Simulation summary

CoCu (Amm2) by PBEsol (remark: doubtful) -> mean density of states in a window of roughly ±0.2 eV centred on E_F 0.963 states/eV per atom, maximum site-projected spin moment 1.593 μB
PdAg5 (Cmmm) by optB88-vdW -> mean density of states in a window of roughly ±0.2 eV centred on E_F 0.255 states/eV per atom
LiPr2Se3H (Immm) by PBEsol+SOC -> mean density of states in a window of roughly ±0.2 eV centred on E_F 2.351 states/eV per atom, maximum site-projected spin moment 1.911 μB, maximum magnitude of the site-projected orbital moment 1.727 μB
ordered Ta0.25Nb0.75As0.25Sb0.75 (Pmm2) by OFR2 -> mean density of states in a window of roughly ±0.2 eV centred on E_F 0.238 states/eV per atom
Sn3TeS3Se2 (P3m1) by HSE06+D3(BJ) -> mean density of states in a window of roughly ±0.2 eV centred on E_F 0.087 states/eV per atom
Zr2N (P42/mnm) by MS-PBEl -> mean density of states in a window of roughly ±0.2 eV centred on E_F 0.477 states/eV per atom
Y2IrRh (Fm-3m) by r²SCAN+D3(BJ)-ATM -> mean density of states in a window of roughly ±0.2 eV centred on E_F 0.393 states/eV per atom, average Fermi velocity 4.859 10⁵ m/s
Si7C (P-4m2), -0.5% biaxial strain in the (001) plane by PBEsol -> mean density of states in a window of roughly ±0.2 eV centred on E_F 0.061 states/eV per atom, strain energy E_s 0.541 meV/atom, average in-plane normal stress (+ tensile, − compressive) -0.967 GPa
Pb2Ge3 (Imma), on the lattice of Sn2Ge3 by PBEsol -> mean density of states in a window of roughly ±0.2 eV centred on E_F 0.179 states/eV per atom
Rh2PtNiAl4 (R-3m) by OFR2 -> mean density of states in a window of roughly ±0.2 eV centred on E_F 0.580 states/eV per atom
AgLa2 (P4/mmm) by LDA (VWN) -> mean density of states in a window of roughly ±0.2 eV centred on E_F 1.422 states/eV per atom
Ga2NSb (Pmc21), at 8 GPa by LDA -> mean density of states in a window of roughly ±0.2 eV centred on E_F 0.210 states/eV per atom